DFT results

We ran MACE-MPA-0 (machine-learned potential) on SrSc2NbO6 (space group P4/mmm) (at a pressure of 3 GPa) and found that its volume is 12.6 Å^3/atom.